Calculated properties

Compound; Symmetry; Case; Theory; Remark; Result
ordered NiS0.5Te0.5; P-6m2; -; DFT-PBE; -; atomic volume 16.1 Å^3/atom
ordered Sn0.4Si0.1Ge0.5; Imm2; +3% strain applied along the [010] axis; DFT-PBE; -; atomic volume 28.8 Å^3/atom
HfSnSe2Te2; -; sheet, under an in-plane biaxial strain of -1.5%; DFT-PBE; doubtful; WF 5.28 eV
ordered TiSi0.625Ge0.375; P2/m; -; DFT-PBEsol; -; formation energy per atom -0.58 eV per atom